Q: What does HSE06 give for Ca2HfWO6 in P21/c?
A: The max. abs. magnetic moment per W atom (within atomic spheres) is 0.89 μ_B.

Q: What does HSE06 give for K3Er2BiTe6 in C2/m, monoclinic (remark: 4f levels left out)?
A: The calculated minimum vertical gap between the valence and conduction bands is 2.98 eV.